First-principles data

Q: What does rev-vdW-DF2 give for the elementary step Ti(CH3)Cl3* → Ti(CH3)Cl2* + Cl* on the Al termination of Al3Ti(110) at 17.9 nm⁻² Ti precoverage (1.4 nm² of surface per periodic cell) (remark: the surface itself rearranges; the program warned about an electronic state)?
A: The TS Ti···Cl distance (bond cleavage) is 3.07 Å, the imaginary frequency of the transition state (magnitude, rigid slab) is 57 cm-1, the transition-state net Bader charge of the adsorbate is -2.17 e and the ΔZPE‡ (forward) is -0.01 eV.